First-principles data

crystal & system & functional & remark & charge state of lowest formation energy over the whole Si band gap [e] \\
\hline
near-interface Si DB (back bonds to 2 Si + 1 O) in HfO$_2$/SiO$_2$/Si(001) model 2 & 0.6 Å into the Si from interface 1, the upper (001) face of Si against SiO2 & r2SCAN & one site in one model; shallow levels aren't counted & 0.00 \\
Si dangling bond (backed by three O) with As in place of the Si near the interface of SiO2 on Si(001) & 3.1 Å into the amorphous SiO2 from interface 1 & r2SCAN & one site in one model; shallow levels aren't counted & 0.00 \\
O-vacancy defect near the interface between Si$_4$O$_5$N$_2$ and Si(001) & 0.3 Å into the amorphous Si4O5N2 from interface 1, at a site bonded to 2 Si & r2SCAN & one site in one model; shallow levels aren't counted & 0.00 \\
an N dangling bond (backed by two Si) with added H near the interface of Si3N4 on Si(001) & 3.4 Å into the amorphous Si3N4 from interface 1 & HSE06 & one site in one model; shallow levels aren't counted; a lower structure may be missing & 0.00 \\